DFT results

When the band of the Si-O stretch of OH bonded to Si (mixed with the bend of OH bonded to Si; motion of the slab's own bonds; the higher in wavenumber of 2 such; one mode per cell) at the reacting site after the step O-H* + SiH3(NiPr2) → O-SiH3* + HNiPr2 on amorphous SiO2 with 4.1 OH/nm² (A_cell = 1.5 nm²) is calculated with r2SCAN+rVV10 (remark: not checked against measurements; one small patch, and a learned potential made the glass; the product may have lower forms), the infrared intensity (per cell, field normal to the surface) is 2.9 km/mol.